Simulation summary

crystal	system	theory	remark	result
SiI2N(CH3)2* → N(CH3)2* + SiI2* on Si-terminated Mo5Si3(110)	-	harmonic transition-state theory on rev-vdW-DF2	this method missed its lab check on barriers	log10(k1/s⁻¹), forward step, T = 200 °C 8.6; log10(k1/s⁻¹), forward step, T = 300 °C 9.5; log10(k1/s⁻¹), forward step, T = 400 °C 10.1; log10 of the reverse rate coefficient in s⁻¹ per surface site at 300 °C, for unit coverages of the reacting species 2.6
reaction Al(C2H5)2(Cp)* → Al(C2H5)(Cp)* + C2H5* on Al-terminated NiAl(100)	-	harmonic transition-state theory on r²SCAN+rVV10//rev-vdW-DF2	the same calculation in rev-vdW-DF2 missed its lab check on barriers; an adsorbate's ring lies on the surface, and has nearly left its metal	log10(k1/s⁻¹), forward step, T = 200 °C 8.4; log10(k1/s⁻¹), forward step, T = 300 °C 9.2; log10(k1/s⁻¹), forward step, T = 400 °C 9.8; log10 of the reverse rate coefficient in s⁻¹ per surface site at 300 °C, for unit coverages of the reacting species 6.7
elementary step Si2H6* → SiH3SiH2* + H* on Cl-covered Ru(0001) with 5.9 preadsorbed Cl atoms per nm²	A = 1.02 nm²	harmonic transition-state theory on RPBE//rev-vdW-DF2	an adsorbate has partly split; it may split as it lands	log10(k1/s⁻¹), forward step, T = 200 °C 12.8; log10(k1/s⁻¹), forward step, T = 300 °C 12.9; log10(k1/s⁻¹), forward step, T = 400 °C 13.0
SiCl3I* → SiCl2I* + Cl* on Co/Si-terminated CoSi2(110)	-	harmonic transition-state theory on RPBE//rev-vdW-DF2	a lower path, on which other bonds change too, may exist; the reactant is unbound in this method, so this means little	log10(k1/s⁻¹), forward step, T = 200 °C 1.7; log10(k1/s⁻¹), forward step, T = 300 °C 3.7; log10(k1/s⁻¹), forward step, T = 400 °C 5.2
surface step Ti(CH3)Cl3* + SiCl3* → Ti(CH3)Cl2* + SiCl4* at the Si-terminated (021) surface of C49-phase TiSi2 (axes a < c < b)	-	harmonic transition-state theory on rev-vdW-DF2	this method missed its lab check on barriers; an adsorbed state has a lower form, perhaps behind a barrier; the path may rise further; only an estimate, as no saddle converged; further bonds break past the saddle	base-10 logarithm of the per-site forward rate constant in s⁻¹ at 200 °C and unit coverages 9.7; base-10 logarithm of the per-site forward rate constant in s⁻¹ at 300 °C and unit coverages 10.1; base-10 logarithm of the per-site forward rate constant in s⁻¹ at 400 °C and unit coverages 10.4
SiH3N(CH3)2(ads) → N(CH3)2(ads) + SiH3(ads) on ScSi(010) (Sc/Si termination, cell axes c < a < b)	-	harmonic transition-state theory on r²SCAN+rVV10//rev-vdW-DF2	the same calculation in rev-vdW-DF2 missed its lab check on barriers; the saddle has no imaginary mode on a rigid slab	log10(k1/s⁻¹), forward step, T = 200 °C 9.6; log10(k1/s⁻¹), forward step, T = 300 °C 10.5; log10(k1/s⁻¹), forward step, T = 400 °C 11.1; log10 of the reverse rate coefficient in s⁻¹ per surface site at 300 °C, for unit coverages of the reacting species 7.4; reactive sticking coefficient at 300 °C (log10) 0.0
CH2CHCHN(CH2)CH2(ads) → CH2NCH2(ads) + CH2CHCH(ads) on NiSi2(111) (Si termination, O precoverage 7.8 nm⁻²)	A = 1.15 nm²	harmonic transition-state theory on RPBE//rev-vdW-DF2	the surface itself rearranges; the layer rearranges into a lower form than its reference; an adsorbed state may be short-lived; the layer has a lower arrangement that the search missed; counts from the reactant's rearranged layer; the search may have missed a lower arrangement of the layer; may include a further rebuilding of the surface	log10(k1/s⁻¹), forward step, T = 200 °C -3.6; log10(k1/s⁻¹), forward step, T = 300 °C -0.6; log10(k1/s⁻¹), forward step, T = 400 °C 1.5
the reaction HCN* → CN* + H* on Rh(100)	-	harmonic transition-state theory on r²SCAN+rVV10//rev-vdW-DF2	the same calculation in rev-vdW-DF2 missed its lab check on barriers	log10(k1/s⁻¹), forward step, T = 200 °C 8.5; log10(k1/s⁻¹), forward step, T = 300 °C 9.4; log10(k1/s⁻¹), forward step, T = 400 °C 10.0; log10 of the reverse rate coefficient in s⁻¹ per surface site at 300 °C, for unit coverages of the reacting species 5.8; reactive sticking coefficient at 300 °C (log10) 0.0
dissociation of adsorbed CH3CH2OH into adsorbed CH3CH2O and H on Pt(111)	-	harmonic transition-state theory on rev-vdW-DF2	this method missed its lab check on barriers	log10(k1/s⁻¹), forward step, T = 200 °C 5.1; log10(k1/s⁻¹), forward step, T = 300 °C 6.4; log10(k1/s⁻¹), forward step, T = 400 °C 7.3; log10 of the reverse rate coefficient in s⁻¹ per surface site at 300 °C, for unit coverages of the reacting species 9.8; reactive sticking coefficient at 300 °C (log10) -4.4
Ir(acac)(CO)2(ads) → Ir(CH3C(O)CC(CH3)O)(CO)2(ads) + H(ads) on Ir(211) at a preadsorbed NH coverage of 7.7 nm⁻²	1.82 nm² cell, acac: acetylacetonate	harmonic transition-state theory on RPBE//rev-vdW-DF2	it may split as it lands; the barrier may be far too high, as the path may not begin at the reactant's lowest pose; may be too fast, as any rise to the separated fragments isn't counted; the reactant is unbound in this method, so this means little	log10(k1/s⁻¹), forward step, T = 200 °C 7.5; log10(k1/s⁻¹), forward step, T = 300 °C 8.7; log10(k1/s⁻¹), forward step, T = 400 °C 9.6
SiH2Cl2* → SiHCl2* + H* on I-precovered, Si-terminated TaSi2(10-12) (6.5 I/nm²)	A = 1.53 nm²	harmonic transition-state theory on r²SCAN+rVV10//rev-vdW-DF2	the same calculation in rev-vdW-DF2 missed its lab check on clean surfaces' barriers; the surface itself rearranges; an adsorbed state may be short-lived; it may split as it lands; the barrier may be too high, as the path starts above the reactants' lowest state; the layer rearranges into a higher form than its reference, and a lower one may exist; the search may have missed a lower arrangement of the layer	log10(k1/s⁻¹), forward step, T = 200 °C -19.1; log10(k1/s⁻¹), forward step, T = 300 °C -13.7; log10(k1/s⁻¹), forward step, T = 400 °C -9.9
reaction Sc(MeCp)3* → Sc(cyclo[C(CH2)CHCHCHCH])(MeCp)2* + H* on Al/Sc-terminated Al3Sc(111) precovered with 6.9 CH3 per nm²	A = 2.03 nm²	harmonic transition-state theory on r²SCAN+rVV10//rev-vdW-DF2	the same calculation in rev-vdW-DF2 missed its lab check on clean surfaces' barriers; the surface itself rearranges; the layer rearranges into a higher form than its reference, and a lower one may exist; may be too fast, as any rise to the separated fragments isn't counted	log10(k1/s⁻¹), forward step, T = 200 °C -1.9; log10(k1/s⁻¹), forward step, T = 300 °C 0.5; log10(k1/s⁻¹), forward step, T = 400 °C 2.2; log10(reaction probability per collision from the gas) at 300 °C, site blocking by the layer ignored -13.3
reaction MoH2(EtCp)2* + O* → MoH2(cyclo[C(CHCH3)CHCHCHCH])(EtCp)* + OH* on Mo(110) precovered with 9.1 O per nm²	A = 1.75 nm²	harmonic transition-state theory on optB88-vdW//rev-vdW-DF2	the same calculation in rev-vdW-DF2 missed its lab check on clean surfaces' barriers; an adsorbate's ring lies on the surface, and has nearly left its metal; a lower minimum lies just before the saddle; may be too fast, as any rise to the separated fragments isn't counted	base-10 logarithm of the per-site forward rate constant in s⁻¹ at 200 °C and unit coverages -1.6; base-10 logarithm of the per-site forward rate constant in s⁻¹ at 300 °C and unit coverages 0.6; base-10 logarithm of the per-site forward rate constant in s⁻¹ at 400 °C and unit coverages 2.2
reaction HfCp2(NH)Cl* → HfCp2(NH)* + Cl* on Hf/N-terminated HfN(100)	-	harmonic transition-state theory on optB88-vdW//rev-vdW-DF2	the same calculation in rev-vdW-DF2 missed its lab check on barriers	log10(k1/s⁻¹), forward step, T = 200 °C 11.2; log10(k1/s⁻¹), forward step, T = 300 °C 11.4; log10(k1/s⁻¹), forward step, T = 400 °C 11.5
SiFI* → SiI* + F* on Si/Ti-terminated Ti5Si3(0001)	-	harmonic transition-state theory on r²SCAN+rVV10//rev-vdW-DF2	the same calculation in rev-vdW-DF2 missed its lab check on barriers; run without spin, with rev-vdW-DF2's change with spin added; the program warned about an electronic state; the barrier may be too low, as DFT didn't follow the whole path	log10(k1/s⁻¹), forward step, T = 200 °C 9.1; log10(k1/s⁻¹), forward step, T = 300 °C 9.8; log10(k1/s⁻¹), forward step, T = 400 °C 10.2; log10 of the reverse rate coefficient in s⁻¹ per surface site at 300 °C, for unit coverages of the reacting species 2.6
Si3H8* → SiH3SiH2SiH2* + H* reaction on CO-precovered (6.2 CO/nm²) RuSi(110) of CsCl type with Ru/Si termination	A = 0.97 nm²	harmonic transition-state theory on rev-vdW-DF2	this method missed its lab check on clean surfaces' barriers; it may split as it lands	log10(k1/s⁻¹), forward step, T = 200 °C 6.6; log10(k1/s⁻¹), forward step, T = 300 °C 7.7; log10(k1/s⁻¹), forward step, T = 400 °C 8.5
SiH3N(CH3)2* → SiH2N(CH3)2* + H* on the Si-terminated tetragonal MoSi2(112) surface with 8.1 CO/nm² preadsorbed	A = 1.24 nm²	harmonic transition-state theory on optB88-vdW//rev-vdW-DF2	the same calculation in rev-vdW-DF2 missed its lab check on clean surfaces' barriers; the surface itself rearranges; the layer rearranges into a lower form than its reference; the layer has a lower arrangement that the search missed; counts from the reactant's rearranged layer; the top may be too high, as its layer is in a higher form than the reactant's; may include a further rebuilding of the surface; only an estimate, as no saddle converged; may be too fast, as any rise to the separated fragments isn't counted	log10(k1/s⁻¹), forward step, T = 200 °C 1.7; log10(k1/s⁻¹), forward step, T = 300 °C 3.5; log10(k1/s⁻¹), forward step, T = 400 °C 4.9
the reaction Al(CH3CH(CH2)CH3)F2* → Al(CH3CH(CH2)CH3)F* + F* on Al-terminated D023-ZrAl3(110)	-	harmonic transition-state theory on RPBE//rev-vdW-DF2	-	log10(k1/s⁻¹), forward step, T = 200 °C 8.5; log10(k1/s⁻¹), forward step, T = 300 °C 9.4; log10(k1/s⁻¹), forward step, T = 400 °C 9.9; log10 of the reverse rate coefficient in s⁻¹ per surface site at 300 °C, for unit coverages of the reacting species 11.2; reactive sticking coefficient at 300 °C (log10) 0.0
the reaction AlH(CH3)I* → AlH(CH3)* + I* on Al/Cu-terminated θ-CuAl2(101)	-	harmonic transition-state theory on optB88-vdW//rev-vdW-DF2	the same calculation in rev-vdW-DF2 missed its lab check on barriers; the saddle has no imaginary mode on a rigid slab	log10(k1/s⁻¹), forward step, T = 200 °C 12.4; log10(k1/s⁻¹), forward step, T = 300 °C 12.4; log10(k1/s⁻¹), forward step, T = 400 °C 12.5; log10 of the reverse rate coefficient in s⁻¹ per surface site at 300 °C, for unit coverages of the reacting species 11.4; reactive sticking coefficient at 300 °C (log10) 0.0
reaction Al(CH3CH(CH2)CH3)3Cl* + Co(tmeda)Cl* → Co(CH3CH(CH2)CH3)(tmeda)Cl* + Al(CH3CH(CH2)CH3)2Cl* on Al/Co-terminated CoAl(110)	tmeda: tetramethylethylenediamine	harmonic transition-state theory on RPBE//rev-vdW-DF2	only an estimate, as no saddle converged	base-10 logarithm of the per-site forward rate constant in s⁻¹ at 200 °C and unit coverages -10.1; base-10 logarithm of the per-site forward rate constant in s⁻¹ at 300 °C and unit coverages -6.2; base-10 logarithm of the per-site forward rate constant in s⁻¹ at 400 °C and unit coverages -3.4
the reaction MoF6* → MoF5* + F* on Si-terminated Mo3Si(110) precovered with 5.2 I per nm²	1.35 nm² cell	harmonic transition-state theory on optB88-vdW//rev-vdW-DF2	the same calculation in rev-vdW-DF2 missed its lab check on clean surfaces' barriers; may be too fast, as any rise to the separated fragments isn't counted	log10(k1/s⁻¹), forward step, T = 200 °C 7.9; log10(k1/s⁻¹), forward step, T = 300 °C 8.7; log10(k1/s⁻¹), forward step, T = 400 °C 9.3
NiHCl(ads) → NiCl(ads) + H(ads) on Al-terminated Ni2Al3(10-11)	-	harmonic transition-state theory on r²SCAN+rVV10//rev-vdW-DF2	the same calculation in rev-vdW-DF2 missed its lab check on barriers	log10(k1/s⁻¹), forward step, T = 200 °C 8.1; log10(k1/s⁻¹), forward step, T = 300 °C 9.1; log10(k1/s⁻¹), forward step, T = 400 °C 9.8; log10 of the reverse rate coefficient in s⁻¹ per surface site at 300 °C, for unit coverages of the reacting species 9.1
SiH3CH3* → SiH2CH3* + H* on Br-precovered, Si-terminated NbSi2(10-12) (6.5 Br/nm²)	A = 1.53 nm²	harmonic transition-state theory on r²SCAN+rVV10//rev-vdW-DF2	the same calculation in rev-vdW-DF2 missed its lab check on clean surfaces' barriers; the surface itself rearranges; an adsorbed state may be short-lived	log10(k1/s⁻¹), forward step, T = 200 °C 3.6; log10(k1/s⁻¹), forward step, T = 300 °C 4.9; log10(k1/s⁻¹), forward step, T = 400 °C 5.8
SiCl2I2* → SiClI2* + Cl* on Si-terminated HfSi(210) (b < c < a)	-	harmonic transition-state theory on r²SCAN+rVV10//rev-vdW-DF2	the same calculation in rev-vdW-DF2 missed its lab check on barriers; a pose with a barely broken bond is lower; it probably has a faster way to split	log10(k1/s⁻¹), forward step, T = 200 °C 10.4; log10(k1/s⁻¹), forward step, T = 300 °C 10.9; log10(k1/s⁻¹), forward step, T = 400 °C 11.2